First-principles data

We ran DFT-HSE06 on Ca2FP in Pmmn, No. 59 and found that its calculated least direct gap is 1.90 eV.